Simulation summary

According to Boltzmann equation in the hybrid HSE06, Mg3IrO6 (R-3) (temperature: 300) has an avg. phonon linewidth/frequency (300 K, BTE, HSE06) of 3.16 % and a HSE06 BTE fraction of phonon thermal conductivity arising from intermode tunneling at 300 K of 15.37 %.
According to Boltzmann equation in the hybrid HSE06, Sr3Nb4O12 (Im-3) (temperature: 300) has an avg. phonon linewidth/frequency (300 K, BTE, HSE06) of 2.46 %.
According to Boltzmann equation in the hybrid HSE06, PbHo2O2 (Cmcm) (temperature: 300) has an avg. phonon linewidth/frequency (300 K, BTE, HSE06) of 1.29 % and a HSE06 BTE fraction of phonon thermal conductivity arising from intermode tunneling at 300 K of 1.90 %.
According to Boltzmann equation in the hybrid HSE06, Sr2MnSbO6 (I4/m) (temperature: 300) has an avg. phonon linewidth/frequency (300 K, BTE, HSE06) of 3.33 % and a HSE06 BTE fraction of phonon thermal conductivity arising from intermode tunneling at 300 K of 11.06 %.